Calculated properties

compound, space group, theory, remark, result
AlGdH6, "R-3m, #166", r2SCAN meta-GGA, -, "C44 40.37 GPa; highest spin magnetic moment among all atomic sites 6.756 μ_B; ν (Hill average) 0.202; speed of sound (longitudinal, polycrystalline) 5.734 km/s; aggregate shear-wave velocity V_S 3.503 km/s; elastic-constant Debye temperature T_D 562.2 K"
CsTlPdSe2, Imm2, DFT (PBEsol), without LO-TO splitting, ω_max(Γ) 239 cm-1
In3MgCo4, "P4/mmm, #123", r2SCAN meta-GGA, -, ρ 8.736 g/cm^3; average distance from each atom to its closest neighbor 2.641 angstrom; unit cell dimension a 3.075 angstrom; lattice constant c 12.15 angstrom; ⟨d⟩ from the Mg site to its 8 NNs 2.637 angstrom
HfSn2F8, "C2/m, #12", DFT-LDA, doubtful, conduction-band effective mass 0.98 m₀